DFT results

[r²SCAN+rVV10] pyridine adsorbed on bare monoclinic HfO2(001), coverage 0.95 per nm², intact (remark: the surface is metastable, as it has a lower form; a bond of the surface opens): binding energy to the surface (negative if bound) = -2.17 eV
[RPBE//rev-vdW-DF2] CH2NH on Al-terminated RuAl(100) (remark: the same calculation in rev-vdW-DF2 missed its lab check): ΔE_ads (negative for stable adsorption) = -1.18 eV, formation energy E_f with respect to gaseous CH4, NH3 and H2 = 1.28 eV
[optB88-vdW//rev-vdW-DF2] MoO3 adsorbate on Mo(111) (remark: the same calculation in rev-vdW-DF2 missed its lab check): ΔE_ads (negative for stable adsorption) = -7.78 eV, E_f [reference phases: Mo(s), H2O(g), H2(g)] = -5.05 eV
[RPBE-D3//r²SCAN+rVV10] GaMe3 adsorbed on a free monolayer of MoS2, with one top S in 16 missing, coverage 0.72 per nm², intact (remark: not checked against measurements): binding energy to the surface (negative if bound) = -0.62 eV
[RPA+rSE@PBEsol//r²SCAN+rVV10] clean alpha-phase Al2O3(0001) substrate after CO adsorption, coverage 0.73 per nm², intact: binding energy to the surface (negative if bound) = -0.72 eV
[ωB97M-V//r²SCAN+rVV10] AlMe2Cl adsorbed on α-quartz SiO2(0001) with 9.7 geminal silanols per nm², coverage 0.70 per nm², intact (remark: the same calculation in r2SCAN+rVV10 missed its lab check; counts from the monomer, though the vapour can be largely dimers): binding energy to the surface (negative if bound) = -1.27 eV
[ωB97M-V//r²SCAN+rVV10] (3-dimethylaminopropyl)dimethylindium adsorbed on bare β-Ga2O3(010), coverage 0.73 per nm², intact (remark: not checked against measurements; partly dissociated, with a bond stretched by over 18%; the surface is metastable, as it has a lower form; at best metastable, as a reacted form is lower in r2SCAN+rVV10): binding energy to the surface (negative if bound) = -3.35 eV
[ωB97M-V//r²SCAN+rVV10] N2 adsorbed on the hydroxylated anatase TiO2 (001) surface (4.7 terminal OH nm⁻²), coverage 0.78 per nm², intact (remark: not checked against measurements; the real surface's reconstruction is left out): binding energy to the surface (negative if bound) = -0.18 eV
[rev-vdW-DF2//r²SCAN+rVV10] SiMe3(NMe2) adsorbed on Si(100)-(2×1), with one OH and one H on each dimer, and every OH on the same side of the row, coverage 0.85 per nm², intact (remark: not checked against measurements): binding energy to the surface (negative if bound) = -0.82 eV
[optB88-vdW//rev-vdW-DF2] Al(acac)Cl2 adsorbed on Al-terminated θ-CuAl2(001), acac: acetylacetonate (remark: the same calculation in rev-vdW-DF2 missed its lab check; an adsorbate has partly split): ΔE_ads (negative for stable adsorption) = -2.23 eV, formation energy relative to Al(s), CH4(g), H2O(g), HCl(g) and H2(g) = -1.56 eV
[HSE06-D3//r²SCAN+rVV10] InMe3 adsorbed on amorphous Si3N4 with 4.3 NH2 and 4.3 NH per nm², coverage 0.86 per nm², intact (remark: not checked against measurements; one small patch, and a learned potential made the glass; the surface is metastable, as it has a lower form; at best metastable, as a reacted form is lower in r2SCAN+rVV10): binding energy to the surface (negative if bound) = -1.38 eV
[RPBE-D3//r²SCAN+rVV10] WF6 adsorbed on amorphous Si2N2O with 1.7 NH2, 3.4 OH and 3.4 NH per nm², coverage 0.85 per nm², intact (remark: not checked against measurements; one small patch, and a learned potential made the glass; the surface is metastable, as it has a lower form; a bond of the surface opens): binding energy to the surface (negative if bound) = -0.77 eV